DFT results

aluminum diboride (AlB$_{2}$) in P6/mmm, No. 191, -1.2% uniaxial deformation along [11-20] by GGA-PBEsol => theoretical VBM–CBM gap 0.0 eV
Zr5Cr in Cmmm by HSE => theoretical VBM–CBM gap 0.0 eV
AlBN$_{2}$ in P-4m2, No. 115 by HSE => theoretical VBM–CBM gap 3.9 eV
AlPt$_{3}$ in P-6m2, No. 187, constrained to the Au$_{3}$Al lattice by HSE => theoretical VBM–CBM gap 0.0 eV
AlYMgSi$_{2}$ in P3m1, No. 156 by vdW-DF3-opt1 => theoretical VBM–CBM gap 0.0 eV
Zn$_{6}$CuMn in P4/mmm, No. 123, (001) biaxial strain, ε$_{∥}$ = +2%, ε$_{⊥}$ = 0 by HSE => theoretical VBM–CBM gap 0.0 eV
Ga$_{2}$NAs in P3m1, No. 156, (0001) plane strained biaxially by -0.5% by GGA-PBEsol => theoretical VBM–CBM gap 0.0 eV
ScGeSbTe$_{4}$ in R3m, No. 160, (0001) plane strained biaxially by -1.5% by r2SCAN+rVV10 => theoretical VBM–CBM gap 0.0 eV